Simulation summary

## In2Ga2GeSiAs3P (Cm, monoclinic)
DFT-HSE06 results
computed Eg^dir: 1.08 eV

## WAs2Te2 (P3m1, trigonal)
DFT-HSE06 results
computed Eg^dir: 1.37 eV